Simulation summary

| Crystal | Symmetry | System | Functional | Formation enthalpy [eV] |
|---|---|---|---|---|
| zinc beryllium telluride (ZnBeTe2) | P-4m2, no. 115 | neutral Te monovacancy, under tellurium-rich conditions | r2SCAN | 3.33 |
| Pb2MgTeO6 | Fm-3m | neutral O vacancy, O-rich | HSE06 | 2.34 |